First-principles data

Crystal & Space group & System & Method & Result \\
\hline
half-Heusler hafnium nickel tin & - & -3% uniaxial deformation along [111] & DFT (LDA) & strain energy 11.18 meV/atom; uniaxial normal stress (compression negative) -6.487 GPa \\
AlGaIn2N4 & Cm & +2.4% equibiaxial strain in (001), other strain components zero & GFN1-xTB (tight binding) & strain energy 10.03 meV/atom; mean in-plane stress σ∥ (positive = tensile) 4.280 GPa \\